Simulation summary

When AuInTe2 (R3m, #160) is calculated with r2SCAN, the density of states within about 0.2 eV of the Fermi level is 0.213 states/eV per atom and the mean Fermi velocity is 4.109 10⁵ m/s.

When NiAs-type NbS (P63/mmc) (-3% biaxial strain in the (10-10) plane) is calculated with LDA, the density of states within about 0.2 eV of the Fermi level is 0.571 states/eV per atom, the mean Fermi velocity is 5.659 10⁵ m/s, the energy relative to the unstrained cell is 28.01 meV/atom and the mean in-plane stress, positive in tension is -10.38 GPa.

We ran PBEsol+SOC on MoRuTaW (P4mm, #99) and found that its density of states within about 0.2 eV of the Fermi level is 0.706 states/eV per atom and its mean Fermi velocity is 3.387 10⁵ m/s.

When Mo3Ru (P4/mmm, #123) (using the Ta3Ru cell parameters) is calculated with PBEsol, the density of states within about 0.2 eV of the Fermi level is 1.290 states/eV per atom, the mean Fermi velocity is 3.090 10⁵ m/s, the Drude plasma energy (mean over directions) is 5.813 eV, the Drude plasma energy (in the basal plane) is 6.046 eV, the Drude plasma energy (along c) is 5.316 eV and the resistivity times mean free path, ρλ (mean over directions) is 5.922 10⁻¹⁶ Ω m².

When MoNZr (P4/nmm, #129) (+0.5% [110] uniaxial strain) is calculated with HSE06, the density of states within about 0.2 eV of the Fermi level is 0.331 states/eV per atom.

We ran LDA on CrIr3 (Pm-3m) (+1.5% biaxial strain in the (110) plane) and found that its density of states within about 0.2 eV of the Fermi level is 0.760 states/eV per atom, its mean Fermi velocity is 5.326 10⁵ m/s, its spin polarisation near the Fermi level is 37.42 %, its largest spin moment on one atom is 1.436 μB, its energy relative to the unstrained cell is 14.61 meV/atom and its mean in-plane stress, positive in tension is 11.55 GPa.

We ran PBEsol on GaLaNPt (P4/nmm, #129) and found that its density of states within about 0.2 eV of the Fermi level is 0.322 states/eV per atom, its shear modulus (Hill average) is 54.50 GPa, its Young's modulus (Hill average) is 144.6 GPa, its elastic constant C11 is 170.2 GPa, its elastic constant C12 is 122.8 GPa and its elastic constant C13 is 105.9 GPa.

When GaTi3Zn2 (P4/mmm, #123) (+1.5% biaxial strain parallel to (001), zero out-of-plane strain) is calculated with HSE06, the density of states within about 0.2 eV of the Fermi level is 0.701 states/eV per atom, the energy relative to the unstrained cell is 5.573 meV/atom and the mean in-plane stress, positive in tension is 3.604 GPa.

We ran r2SCAN on Au2GeSiSr2 (P4mm, #99) (using the Sr2Rh2GeSi cell parameters) and found that its density of states within about 0.2 eV of the Fermi level is 0.414 states/eV per atom, its Drude plasma energy (mean over directions) is 3.405 eV, its Drude plasma energy (in the basal plane) is 3.727 eV, its Drude plasma energy (along c) is 2.646 eV, its resistivity times mean free path, ρλ (mean over directions) is 22.62 10⁻¹⁶ Ω m² and its resistivity times mean free path, ρλ (in the basal plane) is 18.22 10⁻¹⁶ Ω m².

We ran LAK on In3S (R-3m) (on the lattice of In3Se) and found that its density of states within about 0.2 eV of the Fermi level is 0.320 states/eV per atom and its mean Fermi velocity is 7.295 10⁵ m/s.

When Y3Ru2In (P4/mmm) (-1% biaxial strain in the (110) plane) is calculated with WC, the density of states within about 0.2 eV of the Fermi level is 0.546 states/eV per atom.

When Al3Mg2Rh (R-3m, #166) is calculated with LAK, the density of states within about 0.2 eV of the Fermi level is 0.305 states/eV per atom.

We ran TM on SrAgZnGa (R3m) and found that its density of states within about 0.2 eV of the Fermi level is 0.503 states/eV per atom and its mean Fermi velocity is 5.669 10⁵ m/s.

We ran HSE06 on Nb4AsP3 (Pmm2) (-4.5% biaxial strain in the (001) plane) and found that its density of states within about 0.2 eV of the Fermi level is 0.105 states/eV per atom, its energy relative to the unstrained cell is 81.43 meV/atom and its mean in-plane stress, positive in tension is -18.55 GPa.

We ran HSE03 on CGe4Sn3 (P3m1, #156) (+2% [0001] uniaxial strain) (remark: doubtful) and found that its density of states within about 0.2 eV of the Fermi level is 0.120 states/eV per atom.

We ran optPBE-vdW on N4TaW3 (Cmm2, #35) and found that its density of states within about 0.2 eV of the Fermi level is 0.457 states/eV per atom.